According to binary-encounter-Bethe (BEB) theory on G0W0 levels//ωB97X-D3(BJ), gaseous Sb(vinyl) (name: vinylantimony) (remark: not checked against measurements) has a σ_ion (total, electron impact, 70 eV) of 10.4 Å², a σ_ion (total, electron impact, 100 eV) of 9.62 Å², a σ_ion (total, electron impact, 200 eV) of 7.14 Å², a σ_ion (total, electron impact, 500 eV) of 3.98 Å² and a σ_ion (total, electron impact, 1000 eV) of 2.36 Å². At the binary-encounter-Bethe (BEB) theory on G0W0 levels//ωB97X-D3(BJ) level, gaseous MoMeCl (name: chloro(methyl)molybdenum) (remark: not checked against measurements) shows a σ_ion (total, electron impact, 70 eV) of 13.4 Å², a σ_ion (total, electron impact, 100 eV) of 12.8 Å², a σ_ion (total, electron impact, 200 eV) of 9.88 Å², a σ_ion (total, electron impact, 500 eV) of 5.69 Å² and a σ_ion (total, electron impact, 1000 eV) of 3.42 Å². At the binary-encounter-Bethe (BEB) theory on G0W0 levels//ωB97X-D3(BJ) level, gaseous AlF(OH) (name: fluoro(hydroxo)aluminium) (remark: not checked against measurements) shows a σ_ion (total, electron impact, 70 eV) of 5.85 Å², a σ_ion (total, electron impact, 100 eV) of 5.88 Å², a σ_ion (total, electron impact, 200 eV) of 4.94 Å², a σ_ion (total, electron impact, 500 eV) of 3.05 Å² and a σ_ion (total, electron impact, 1000 eV) of 1.89 Å². According to binary-encounter-Bethe (BEB) theory on G0W0 levels//ωB97X-D3(BJ), gaseous AuMe(CO) (name: carbonyl(methyl)gold) (remark: not checked against measurements) has a σ_ion (total, electron impact, 70 eV) of 12.7 Å², a σ_ion (total, electron impact, 100 eV) of 12.6 Å², a σ_ion (total, electron impact, 200 eV) of 10.3 Å², a σ_ion (total, electron impact, 500 eV) of 6.24 Å² and a σ_ion (total, electron impact, 1000 eV) of 3.83 Å². According to binary-encounter-Bethe (BEB) theory on G0W0 levels//ωB97X-D3(BJ), gaseous CHClBrI (name: bromochloroiodomethane) (remark: not checked against measurements) has a σ_ion (total, electron impact, 70 eV) of 15.2 Å², a σ_ion (total, electron impact, 100 eV) of 14.2 Å², a σ_ion (total, electron impact, 200 eV) of 10.6 Å², a σ_ion (total, electron impact, 500 eV) of 5.95 Å² and a σ_ion (total, electron impact, 1000 eV) of 3.54 Å². At the binary-encounter-Bethe (BEB) theory on G0W0 levels//ωB97X-D3(BJ) level, gaseous TeH(NCO) (name: hydrido(isocyanato)tellurium) (remark: not checked against measurements) shows a σ_ion (total, electron impact, 70 eV) of 9.96 Å², a σ_ion (total, electron impact, 100 eV) of 9.64 Å², a σ_ion (total, electron impact, 200 eV) of 7.62 Å², a σ_ion (total, electron impact, 500 eV) of 4.47 Å² and a σ_ion (total, electron impact, 1000 eV) of 2.71 Å². According to binary-encounter-Bethe (BEB) theory on G0W0 levels//ωB97X-D3(BJ), gaseous SeEtF (name: ethylfluoroselenium) (remark: not checked against measurements) has a σ_ion (total, electron impact, 70 eV) of 11.0 Å², a σ_ion (total, electron impact, 100 eV) of 10.7 Å², a σ_ion (total, electron impact, 200 eV) of 8.60 Å², a σ_ion (total, electron impact, 500 eV) of 5.09 Å² and a σ_ion (total, electron impact, 1000 eV) of 3.10 Å². According to binary-encounter-Bethe (BEB) theory on G0W0 levels//ωB97X-D3(BJ), gaseous Hf(SMe)4 (name: tetrakis(methanethiolato)hafnium) (remark: not checked against measurements) has a σ_ion (total, electron impact, 70 eV) of 34.0 Å², a σ_ion (total, electron impact, 100 eV) of 32.0 Å², a σ_ion (total, electron impact, 200 eV) of 24.2 Å², a σ_ion (total, electron impact, 500 eV) of 13.7 Å² and a σ_ion (total, electron impact, 1000 eV) of 8.17 Å². At the binary-encounter-Bethe (BEB) theory on G0W0 levels//ωB97X-D3(BJ) level, gaseous Se(SiMe3)F (name: fluoro(trimethylsilyl)selenium) (remark: not checked against measurements) shows a σ_ion (total, electron impact, 70 eV) of 17.9 Å², a σ_ion (total, electron impact, 100 eV) of 17.3 Å², a σ_ion (total, electron impact, 200 eV) of 13.6 Å², a σ_ion (total, electron impact, 500 eV) of 7.93 Å² and a σ_ion (total, electron impact, 1000 eV) of 4.79 Å². According to binary-encounter-Bethe (BEB) theory on G0W0 levels//ωB97X-D3(BJ), gaseous AsFBr (name: bromofluoroarsenic) (remark: not checked against measurements) has a σ_ion (total, electron impact, 70 eV) of 8.85 Å², a σ_ion (total, electron impact, 100 eV) of 8.50 Å², a σ_ion (total, electron impact, 200 eV) of 6.66 Å², a σ_ion (total, electron impact, 500 eV) of 3.89 Å² and a σ_ion (total, electron impact, 1000 eV) of 2.35 Å². At the binary-encounter-Bethe (BEB) theory on G0W0 levels//ωB97X-D3(BJ) level, gaseous SbFBr (name: bromofluoroantimony) (remark: not checked against measurements) shows a σ_ion (total, electron impact, 70 eV) of 9.60 Å², a σ_ion (total, electron impact, 100 eV) of 9.14 Å², a σ_ion (total, electron impact, 200 eV) of 7.08 Å², a σ_ion (total, electron impact, 500 eV) of 4.10 Å² and a σ_ion (total, electron impact, 1000 eV) of 2.47 Å². At the binary-encounter-Bethe (BEB) theory on G0W0 levels//ωB97X-D3(BJ) level, gaseous TiOCl (name: chlorooxotitanium) (remark: not checked against measurements) shows a σ_ion (total, electron impact, 70 eV) of 9.19 Å², a σ_ion (total, electron impact, 100 eV) of 9.04 Å², a σ_ion (total, electron impact, 200 eV) of 7.35 Å², a σ_ion (total, electron impact, 500 eV) of 4.42 Å² and a σ_ion (total, electron impact, 1000 eV) of 2.71 Å². At the binary-encounter-Bethe (BEB) theory on Hartree-Fock orbitals with an ωB97M-V threshold level, gaseous MgCp(iPr) (name: (cyclopentadienyl)(isopropyl)magnesium) (remark: not checked against measurements) shows a σ_ion (total, electron impact, 70 eV) of 22.1 Å², a σ_ion (total, electron impact, 100 eV) of 21.2 Å², a σ_ion (total, electron impact, 200 eV) of 16.5 Å², a σ_ion (total, electron impact, 500 eV) of 9.52 Å² and a σ_ion (total, electron impact, 1000 eV) of 5.73 Å².